La4RhCu3 (space group Pmm2) by PBEsol+DMFT -> calculated VBM–CBM gap 0.00 eV